Calculations on NbYO4 (space group I41/amd, #141) with MACE-MPA-0 (machine-learned potential) yield an elastic stiffness constant C44 of 10.18 GPa, a polycrystalline Poisson's ratio ν (Hill average) of 0.396, a polycrystalline P-wave velocity of 5.981 km/s, a transverse acoustic velocity vT in polycrystalline form of 2.483 km/s and a Debye temperature from elastic wave velocities of 337.4 K.
Calculations on RuHfK2O6 (space group Fm-3m, #225) with r2SCAN meta-GGA yield an elastic stiffness constant C44 of 87.88 GPa, a largest local magnetic moment (spin contribution) of 1.355 μ_B, a polycrystalline Poisson's ratio ν (Hill average) of 0.244, a polycrystalline P-wave velocity of 7.404 km/s, a transverse acoustic velocity vT in polycrystalline form of 4.306 km/s and a Debye temperature from elastic wave velocities of 610.5 K.
Calculations on W3Si4 (space group I4/mmm, #139) with PET-OMAD-S (machine-learned potential) yield an elastic stiffness constant C44 of 184.2 GPa, a polycrystalline Poisson's ratio ν (Hill average) of 0.221, a polycrystalline P-wave velocity of 6.101 km/s, a transverse acoustic velocity vT in polycrystalline form of 3.652 km/s and a Debye temperature from elastic wave velocities of 503.0 K.
Calculations on Y3CuAg2Ga3 (space group P-62m) with PET-MAD-S 1.6 (machine-learned potential) yield an elastic stiffness constant C44 of 52.57 GPa, a polycrystalline Poisson's ratio ν (Hill average) of 0.303, a polycrystalline P-wave velocity of 4.307 km/s, a transverse acoustic velocity vT in polycrystalline form of 2.291 km/s and a Debye temperature from elastic wave velocities of 279.7 K.
With DFT-LDA, we obtain for ZnHgTe2 (space group P63mc, #186) an elastic stiffness constant C44 of 16.40 GPa, a polycrystalline Poisson's ratio ν (Hill average) of 0.332, a polycrystalline P-wave velocity of 3.241 km/s, a transverse acoustic velocity vT in polycrystalline form of 1.624 km/s and a Debye temperature from elastic wave velocities of 173.6 K.
Calculations on Ti5W (space group P6/mmm) with EAM (force field) yield an elastic stiffness constant C44 of 24.24 GPa, a polycrystalline Poisson's ratio ν (Hill average) of 0.347, a polycrystalline P-wave velocity of 5.434 km/s, a transverse acoustic velocity vT in polycrystalline form of 2.630 km/s and a Debye temperature from elastic wave velocities of 336.8 K.
Calculations on HgBeGe2P4 (space group I-4, #82) with PET-OMAD-S (machine-learned potential) yield an elastic stiffness constant C44 of 57.15 GPa, a polycrystalline Poisson's ratio ν (Hill average) of 0.268, a polycrystalline P-wave velocity of 5.250 km/s, a transverse acoustic velocity vT in polycrystalline form of 2.955 km/s and a Debye temperature from elastic wave velocities of 363.6 K.
With MACE-MPA-0 (machine-learned potential), we obtain for Co2PdFe2Mn (space group P4mm, #99) an elastic stiffness constant C44 of 112.1 GPa, a polycrystalline Poisson's ratio ν (Hill average) of 0.325, a polycrystalline P-wave velocity of 5.583 km/s, a transverse acoustic velocity vT in polycrystalline form of 2.846 km/s and a Debye temperature from elastic wave velocities of 407.0 K.